{"formula": "Zr2Co2In", "sg": "P4/mbm", "xc": "r2SCAN", "electrons per atom (filled shells, In 5p)": 2.5, "band centre from the Fermi level (filled shells, In 5p) [eV]": -2.64}
{"formula": "ScCu9Ga2", "sg": "R-3m", "xc": "r2SCAN", "electrons per atom (filled shells, Ga 4p)": 2.5, "band centre from the Fermi level (filled shells, Ga 4p) [eV]": -3.74}
{"formula": "double perovskite Sr2InReO6", "xc": "r2SCAN", "electrons per atom (filled shells, O 2p)": 5.1, "band centre from the valence band top (filled shells, O 2p) [eV]": -4.42}
{"formula": "B2 TmMg", "xc": "r2SCAN", "electrons per atom (filled shells, Tm 5d)": 2.5, "band centre from the Fermi level (filled shells, Tm 5d) [eV]": -1.18}